Task: estimate the DFT-r2SCAN result for the (301) surface of PtCu8 [I4/mmm] (slab: large).
Answer: energy of hydrogen adsorption with the regularized-restored SCAN (r²SCAN) functional -0.42 eV, energy of sulfur adsorption with the regularized-restored SCAN (r²SCAN) functional -1.20 eV and r2SCAN adsorption energy of H relative to that of S 0.77 eV

Task: estimate the r²SCAN+rVV10 result for Y$_{3}$CTe [Pm-3m, cubic].
Answer: magnetic moment per atom 0.00 μB/atom

Task: estimate the r²SCAN+rVV10 result for Co$_{4}$SbTe$_{7}$ [P3m1, trigonal].
Answer: E$_{f}$ -0.13 eV/atom

Task: estimate the r²SCAN+rVV10 result for the ZrAgCsS$_{3}$(112) surface [Cmcm, orthorhombic].
Answer: surface energy γ 0.59 J m⁻²

Q: What does DFT-HSE06 give for BaGeSi$_{5}$N$_{8}$ [Cm, monoclinic]?
A: The magnetic moment per atom is 0.00 μB/atom.

Q: What does r²SCAN+rVV10 give for AlBeNaTe$_{3}$ [Cc, monoclinic]?
A: The modulus of elasticity in shear is 15 GPa and the E is 40 GPa.

Task: estimate the DFT-r2SCAN result for FeMnSi$_{2}$ [Fm-3m, cubic].
Answer: modulus of elasticity in shear 135 GPa and E 345 GPa

Q: What does r²SCAN+U+rVV10 give for Cu4V6WTcO24 [P21/c]?
A: The E$_{f}$ is -1.87 eV/atom.

Q: What does DFT-r2SCAN give for HfAuGa [P-6m2]?
A: The mass per unit volume is 13.60 g/cm³, the formation energy with respect to competing phases is 12 meV atom⁻¹, the cohesive energy is 4.78 eV/atom and the N(E$_{F}$) is 0.29 per eV per atom.

Q: What does r²SCAN+U give for a neutral oxygen vacancy in Ta$_{2}$Ti$_{24}$O$_{53}$ [C2, monoclinic] (O-rich regime)?
A: The formation enthalpy is 0.61 eV.

Task: estimate the DFT-r2SCAN result for Ti$_{3}$Sc$_{2}$Si$_{4}$ [P4$_{1}$2$_{1}$2, tetragonal].
Answer: modulus of elasticity in shear 91 GPa and E 222 GPa

Task: estimate the r²SCAN+U result for Co$_{7}$SrF$_{16}$ [Fm-3m, cubic].
Answer: mass per unit volume 5.08 g/cm³ and formation energy with respect to competing phases 79 meV atom⁻¹

Q: What does DFT-r2SCAN give for the (001) surface of BaCu2ThS4 [C2/m] (remark: may be polar)?
A: The surface energy γ is 0.99 J m⁻².

Task: estimate the DFT-r2SCAN result for OsRe$_{2}$Zr$_{3}$Si$_{2}$B [Amm2, orthorhombic].
Answer: bulk modulus B$_{0}$ 228 GPa

Q: What does DFT-r2SCAN give for the (112) surface of LiMgMn2Te4 [I-4]?
A: The surface energy γ is 0.38 J m⁻².

Task: estimate the r²SCAN+rVV10 result for LaKS$_{2}$ [R-3m, rhombohedral].
Answer: minimum CB to CB+1 separation ΔE$_{min}$ around the CBM 1.15 eV, electron effective mass in the lightest direction 0.69 mₑ, effective electron mass m$_{n}$* in the direction of largest mass 0.70 mₑ, magnitude of the exchange splitting of the conduction band edge 0.00 eV, vertical energy gap from the conduction band edge to the next band up 1.29 eV and smallest energy separation to the next band among states near the valence band maximum 0.00 eV

Q: What does r²SCAN+D4 give for Ge$_{16}$HF$_{31}$ [P1, triclinic]?
A: The volume per atom is 15.5 Å³ per atom.

Q: What does DFT-r2SCAN give for the ThCu$_{2}$Cs$_{2}$S$_{4}$(210) surface [Pnnm, orthorhombic]?
A: The surface energy γ is 0.24 J m⁻².

Task: estimate the r²SCAN+rVV10 result for Ca5Te3 [P4/nmm].
Answer: bulk modulus B$_{0}$ 31 GPa

Q: What does r²SCAN+U+rVV10 give for WO$_{3}$ [P2$_{1}$/c, monoclinic]?
A: The modulus of elasticity in shear is 59 GPa and the E is 128 GPa.

Q: What does DFT-PBEsol give for Mg$_{3}$YCa$_{3}$LiSeS$_{7}$ [R3m, rhombohedral]?
A: The modulus of elasticity in shear is 40 GPa and the E is 98 GPa.

Task: estimate the DFT-PBEsol result for the CoReB$_{4}$(001) surface [Pmma, orthorhombic] (non-spin-polarized).
Answer: surface energy γ 2.33 J m⁻²

Q: What does DFT-r2SCAN give for the Au$_{2}$AsP$_{2}$(010) surface [C2/m, monoclinic]?
A: The workfunction is 5.15 eV.

Task: estimate the DFT-r2SCAN result for TaMnGa4Al2 [P-4m2].
Answer: mass per unit volume 7.78 g/cm³, formation energy with respect to competing phases 64 meV atom⁻¹, cohesive energy 3.90 eV/atom and N(E$_{F}$) 0.23 per eV per atom

Q: What does DFT-r2SCAN give for Ir$_{3}$RuNa$_{4}$Ge$_{4}$ [P-4m2, tetragonal]?
A: The modulus of elasticity in shear is 30 GPa and the E is 76 GPa.

Task: estimate the DFT-r2SCAN result for the WAl$_{2}$O$_{6}$(0001) surface [P-31m, trigonal].
Answer: VBM depth below vacuum 9.24 eV

Task: estimate the r²SCAN+D4 result for U$_{2}$GeSe [C2/c, monoclinic].
Answer: magnetic moment per atom 0.00 μB/atom

Q: What does DFT-r2SCAN give for AlPt$_{2}$Li [Fm-3m, cubic]?
A: The magnetic moment per atom is 0.00 μB/atom.

Task: estimate the derived from HSE06, and from the study of a defect (r²SCAN, against HSE06's band edges) result for the hydrogen interstitial in BaSi$_{3}$O$_{7}$ [P2$_{1}$, monoclinic].
Answer: E$_{form}$(H⁺) at the H donor level 1.87 eV

Task: estimate the DFT-r2SCAN result for the ordered Sn$_{0.75}$Ge$_{0.25}$O$_{2}$(201) surface [P2/m, monoclinic].
Answer: surface energy γ 1.33 J m⁻²

Q: What does DFT-HSE06 give for NbCd$_{2}$SbO$_{7}$ [Ima2, orthorhombic]?
A: The calculated lowest direct bandgap is 3.87 eV.

Task: estimate the r²SCAN+rVV10 result for Cd$_{2}$Hg$_{2}$MgTe$_{5}$ [I-4m2, tetragonal].
Answer: magnetic moment per atom 0.00 μB/atom